Simulation summary

| crystal | space group | theory | wavelength (dip in reflectance) [nm] | reflectance (dip in reflectance) [%] |
|---|---|---|---|---|
| InAgPdLa | R3m | DFT-r2SCAN | 470 | 36 |
| IrLaI | P-3m1 | r2SCAN+rVV10 | 480 | 36 |
| ZnIrZr2 | P21/m | DFT-r2SCAN | 480 | 44 |
| La3Sn | Pm-3m | DFT-r2SCAN | 470 | 50 |